{"formula": "TaPt2", "sg": "Immm", "xc": "DFT-r2SCAN", "energy of formation [eV/atom]": -0.79}
{"formula": "Pr4Ni4CuAs8", "sg": "Amm2", "xc": "DFT-PBE", "energy of formation [eV/atom]": -0.81}
{"formula": "Ru2Ni4CoCu", "sg": "C222", "xc": "MACE-MPA-0 (machine-learned potential)", "energy of formation [eV/atom]": 0.14}
{"formula": "FeCo3Si2", "sg": "Cm", "case": "Cm-ordered, unlike-pair fraction 38%", "xc": "DFT-PBEsol", "energy of formation [eV/atom]": -0.45}
{"formula": "Ag9Al5In", "sg": "R3", "xc": "DFT-HSE06", "energy of formation [eV/atom]": 0.00}
{"formula": "ordered K0.5Rb0.5CuC2", "sg": "P4/mmm", "xc": "DFT-r2SCAN", "energy of formation [eV/atom]": 0.18}
{"formula": "Li2BaAsP", "sg": "I4mm", "xc": "SCAN+rVV10", "energy of formation [eV/atom]": -1.01}
{"formula": "ScZrN", "sg": "P-6m2", "xc": "PET-MAD-S 1.6 (machine-learned potential)", "energy of formation [eV/atom]": -1.39}
{"formula": "MgCd4Zn2Te7", "sg": "Imm2", "xc": "MACE-MPA-0 (machine-learned potential)", "energy of formation [eV/atom]": -0.54}
{"formula": "CdSb2O6", "sg": "P-31m", "xc": "DFT (LDA)", "remark": "doubtful: it includes the strain energy of another functional's geometry", "energy of formation [eV/atom]": -1.68}
{"formula": "CsSbF4", "sg": "C2", "xc": "SCAN", "remark": "doubtful: it includes the strain energy of another functional's geometry", "energy of formation [eV/atom]": -2.72}
{"formula": "CdGa2GeAs4", "sg": "I-42m", "xc": "DFT-PBEsol", "energy of formation [eV/atom]": -0.18}